DFT results

With HSE06 + SOC, we obtain for n-type conduction in Ba2S3 (space group #109) a thermopower at 600 K for a doping level of 1e+18 cm⁻³ of -737 uV/K, a thermopower at 600 K for a doping level of 1e+19 cm⁻³ of -539 uV/K, a thermopower at 600 K for a doping level of 1e+20 cm⁻³ of -340 uV/K and a thermopower at 600 K for a doping level of 1e+21 cm⁻³ of -141 uV/K.

With HSE06 + SOC, we obtain for holes in Rb3Au7 (space group Cmmm) a thermopower at 600 K for a doping level of 1e+18 cm⁻³ of -2 uV/K, a thermopower at 600 K for a doping level of 1e+19 cm⁻³ of -2 uV/K, a thermopower at 600 K for a doping level of 1e+20 cm⁻³ of -3 uV/K and a thermopower at 600 K for a doping level of 1e+21 cm⁻³ of -1 uV/K.

With HSE06 + SOC, we obtain for n-type conduction in MgBeSi2P4 (space group #82) a thermopower at 600 K for a doping level of 1e+18 cm⁻³ of -485 uV/K, a thermopower at 600 K for a doping level of 1e+19 cm⁻³ of -294 uV/K, a thermopower at 600 K for a doping level of 1e+20 cm⁻³ of -152 uV/K and a thermopower at 600 K for a doping level of 1e+21 cm⁻³ of -65 uV/K.

With HSE06 + SOC, we obtain for n-type conduction in lead zirconate (space group #148) a thermopower at 600 K for a doping level of 1e+18 cm⁻³ of -749 uV/K, a thermopower at 600 K for a doping level of 1e+19 cm⁻³ of -551 uV/K, a thermopower at 600 K for a doping level of 1e+20 cm⁻³ of -353 uV/K and a thermopower at 600 K for a doping level of 1e+21 cm⁻³ of -158 uV/K.

With HSE06 + SOC, we obtain for holes in BaLaAuTe3 (space group #63) a thermopower at 600 K for a doping level of 1e+18 cm⁻³ of 501 uV/K, a thermopower at 600 K for a doping level of 1e+19 cm⁻³ of 309 uV/K, a thermopower at 600 K for a doping level of 1e+20 cm⁻³ of 154 uV/K and a thermopower at 600 K for a doping level of 1e+21 cm⁻³ of 45 uV/K.

Calculations on n-type conduction in gallium selenide (space group #187) with r2SCAN + SOC yield a thermopower at 600 K for a doping level of 1e+18 cm⁻³ of -617 uV/K, a thermopower at 600 K for a doping level of 1e+19 cm⁻³ of -421 uV/K, a thermopower at 600 K for a doping level of 1e+20 cm⁻³ of -237 uV/K and a thermopower at 600 K for a doping level of 1e+21 cm⁻³ of -88 uV/K.

With HSE06 + SOC, we obtain for holes in Ba2AgBi (space group #225) a thermopower at 600 K for a doping level of 1e+18 cm⁻³ of -14 uV/K, a thermopower at 600 K for a doping level of 1e+19 cm⁻³ of 152 uV/K, a thermopower at 600 K for a doping level of 1e+20 cm⁻³ of 187 uV/K and a thermopower at 600 K for a doping level of 1e+21 cm⁻³ of 79 uV/K.

With HSE06 + SOC, we obtain for holes in tantalum pentoxide (space group #12) a thermopower at 600 K for a doping level of 1e+18 cm⁻³ of 746 uV/K, a thermopower at 600 K for a doping level of 1e+19 cm⁻³ of 548 uV/K, a thermopower at 600 K for a doping level of 1e+20 cm⁻³ of 351 uV/K and a thermopower at 600 K for a doping level of 1e+21 cm⁻³ of 167 uV/K.